Computed values

compound & symmetry & theory & result \\
\hline
AuNb$_{4}$ & Fmmm & MS-PBEl & cell volume per atom 17.6 Å³/atom \\
W2MoNi & P4/mmm & TM & calculated E$_{g}$ 0.00 eV \\